First-principles data

## Fe3Si2 in R-3m, #166
DFT-HSE06 results
density of electronic states g(E) within roughly 0.2 eV on either side of the Fermi level: 0.249 states/eV per atom
spin polarisation in the vicinity of the Fermi level: -16.17 %
maximum site-projected spin moment: 2.518 Bohr magnetons

## BiCa4Se2Cl in I4/mmm, #139
MACE-MPA-0 (machine-learned potential) results
second-order elastic constant C44: 19.61 GPa
VRH Poisson's ratio: 0.236
longitudinal sound speed in the polycrystalline material: 4.224 km/s
v_t (polycrystal): 2.484 km/s
Debye temperature from elastic constants: 268.0 K

## YBaSe2H in P4/mmm, #123, on the lattice of BaYSe2F
DFT-r2SCAN results
compression modulus: 47 GPa

## Ga3Cu2NiZrSc2 in Ima2, #46
DFT-PBEsol results
cell volume per atom: 15.6 Å3/atom

## HgCd3Zn4Te8 in R3m, +3.6% shear strain between [0001] and [1-100]
DFT-HSE06 results
calculated lowest direct bandgap: 1.323 eV
E(ε) − E(0): 2.232 meV per atom
τ_shear: 0.614 GPa

## Al7PSb6 in I-4m2, #119
DFT-PBEsol results
cell volume per atom: 27.8 Å3/atom

## CoMgK2H6 in P-3m1, #164, at 2.5 GPa
DFT (LDA) results
calculated electronic band gap: 0.00 eV

## InNbTaSi in P-3m1, #164
MGGAC results
density of electronic states g(E) within roughly 0.2 eV on either side of the Fermi level: 0.573 states/eV per atom

## NiMn4 in I4/m, #87
SevenNet-l3i5 (machine-learned potential) results
compression modulus: 284 GPa

## Al2Ru in Fm-3m, #225
SCAN results
cell volume per atom: 16.2 Å3/atom

## Cu3MgS3Te in P3m1, #156
PET-OMat-S (machine-learned potential) results
modulus of rigidity (Hill average): 12.29 GPa
Young's modulus E in the Hill approximation: 34.64 GPa
second-order elastic constant C11: 82.42 GPa
second-order elastic constant C12: 58.49 GPa
second-order elastic constant C13: 48.48 GPa
second-order elastic constant C33: 100.9 GPa

## GaMgB4 in P6/mmm, #191
r2SCAN+D3(BJ) results
density of electronic states g(E) within roughly 0.2 eV on either side of the Fermi level: 0.138 states/eV per atom